Simulation summary

Task: estimate the DFT (r2SCAN) result for the a-Al₂O₃/Au₃W interface (remark: a learned potential made the glass).
Answer: vacuum WF of the gate electrode with the dielectric removed 4.816 eV and unrelaxed work of separation 0.604 J/m2

Task: estimate the DFT (r2SCAN) result for the a-Al₂O₃/largely disordered PtZr interface (remark: a learned potential made the glass).
Answer: vacuum WF of the gate electrode with the dielectric removed 3.424 eV and unrelaxed work of separation 3.594 J/m2

Task: estimate the DFT (r2SCAN) result for largely disordered CdTi on amorphous HfO2 with 7 O/nm² between them (remark: a learned potential made the glass).
Answer: vacuum WF of the gate electrode with the dielectric removed 4.234 eV

Q: What does DFT (r2SCAN) give for Mn3Zr on amorphous ZrO2 (remark: a learned potential made the glass)?
A: The vacuum WF of the gate electrode with the dielectric removed is 3.584 eV and the unrelaxed work of separation is 3.475 J/m2.

Task: estimate the DFT (r2SCAN) result for the a-ZrO₂/largely disordered Tl₃Hf interface (remark: a learned potential made the glass).
Answer: vacuum WF of the gate electrode with the dielectric removed 3.624 eV and unrelaxed work of separation 1.410 J/m2

Q: What does DFT (r2SCAN) give for the a-HfSiO₄/crystalline AlTi interface, with 4.5 interfacial O atoms per nm² (remark: a learned potential made the glass)?
A: The vacuum WF of the gate electrode with the dielectric removed is 4.123 eV and the unrelaxed work of separation is 1.965 J/m2.

Q: What does DFT (r2SCAN) give for the a-ZrO₂/largely disordered Pb₃Pt interface, with 7 interfacial O atoms per nm² (remark: a learned potential made the glass)?
A: The vacuum WF of the gate electrode with the dielectric removed is 4.474 eV.

Q: What does DFT (r2SCAN) give for BeSi on amorphous ZrO2 (remark: a learned potential made the glass)?
A: The vacuum WF of the gate electrode with the dielectric removed is 4.132 eV and the unrelaxed work of separation is 3.333 J/m2.

Task: estimate the DFT (r2SCAN) result for CoRh on amorphous ZrO2 (remark: a learned potential made the glass).
Answer: vacuum WF of the gate electrode with the dielectric removed 4.724 eV and unrelaxed work of separation 2.119 J/m2

Q: What does DFT (r2SCAN) give for the a-ZrO₂/crystalline TiYC₂ interface (remark: a learned potential made the glass)?
A: The vacuum WF of the gate electrode with the dielectric removed is 3.923 eV and the unrelaxed work of separation is 3.740 J/m2.

Task: estimate the DFT (r2SCAN) result for the a-HfO₂/crystalline TaVN₂ interface, with 2 interfacial O atoms per nm² (remark: a learned potential made the glass).
Answer: vacuum WF of the gate electrode with the dielectric removed 4.601 eV and unrelaxed work of separation 3.411 J/m2

Task: estimate the DFT (r2SCAN) result for the a-ZrO₂/crystalline Tc₃Ta interface, with 7 interfacial O atoms per nm² (remark: a learned potential made the glass).
Answer: vacuum WF of the gate electrode with the dielectric removed 5.370 eV and unrelaxed work of separation 2.599 J/m2